Simulation summary

SevenNet-l3i5 (machine-learned potential) run on V4NiPd (No. 65), -3% (001) biaxial strain finished: strain energy = 8.607 meV per atom, average of the two in-plane principal stresses (tension taken as positive) = -3.103 GPa
PBEsol+DMFT run on HfVI6 (No. 12), +0.75% (0001) biaxial strain finished: max. long-lived d moment (PM state) = 2.990 Bohr magnetons, maximum equal-time d-shell moment = 3.129 Bohr magnetons
LDA run on In2Ga3P3Te2Se (Pmm2) finished: ΔE_mix vs. Pmm2 In2Ga3P3Se3 and Pmm2 In2Ga3P3Te3 = 7.280 meV per atom
DD-RSH-CAM run on M'-LuTaO4 (No. 13) finished: calculated energy band gap = 7.0 eV
r2SCAN+rVV10 run on FeGeF6 (R-3) finished: volume per atom = 12 Å³/atom
vdW-DF-C09 run on BaMg4Ge3 (No. 123) finished: heat of formation = -0.5 eV atom⁻¹
HSEsol run on Cr2Mn3Al (No. 123), -1.5% (001) biaxial strain finished: volume per atom = 11 Å³/atom
PET-MAD-S 1.6+D3(BJ) (machine-learned potential) run on Ga2BN2As (No. 44) finished: volume per atom = 12 Å³/atom